DFT results

r2SCAN meta-GGA gives ZrRhPt6 (space group P4/mmm) an average volume per atom of 15.7 Å^3/atom. r2SCAN+U+rVV10 predicts that Fe2NbBr8 (space group C2/m) has an average volume per atom of 29.7 Å^3/atom. r2SCAN meta-GGA predicts that Au₄Sr₄Ba₃ (space group Immm, no. 71) has an average volume per atom of 36.6 Å^3/atom. r2SCAN meta-GGA predicts that MnLiIO₆ (space group P312, no. 149) has an average volume per atom of 11.1 Å^3/atom. r2SCAN meta-GGA predicts that La₅Si₃P (space group P6₃/mcm, no. 193) has an average volume per atom of 29.0 Å^3/atom. r2SCAN meta-GGA gives InNi₅Te (space group P4/mmm, no. 123) an average volume per atom of 14.0 Å^3/atom. r2SCAN meta-GGA predicts that AlNi₂Zr₅ (space group I4/mmm, no. 139) has an average volume per atom of 18.6 Å^3/atom. r2SCAN meta-GGA predicts that NiZnSn (space group P4/nmm) has an average volume per atom of 16.4 Å^3/atom. r2SCAN meta-GGA predicts that DyOs2 (space group P63/mmc) has an average volume per atom of 17.8 Å^3/atom. r2SCAN meta-GGA gives OsMg₂LiH₇ (space group P6₃/mmc, no. 194) an average volume per atom of 9.3 Å^3/atom. r2SCAN+U predicts that MnOF (space group P4₁2₁2, no. 92) has an average volume per atom of 10.8 Å^3/atom. r2SCAN meta-GGA predicts that Ir₂MnMg (space group P4/mmm, no. 123) has an average volume per atom of 14.1 Å^3/atom. r2SCAN meta-GGA predicts that GaIn₅S₇ (space group P2₁/m, no. 11) has an average volume per atom of 22.9 Å^3/atom. r2SCAN+rVV10 predicts that vacancy-ordered double perovskite RuCs₂Br₆ has an average volume per atom of 32.8 Å^3/atom. r2SCAN+rVV10 predicts that HgSH (space group P21/c) has an average volume per atom of 19.7 Å^3/atom. r2SCAN meta-GGA gives TiYAs (space group P4/nmm, no. 129) an average volume per atom of 20.2 Å^3/atom.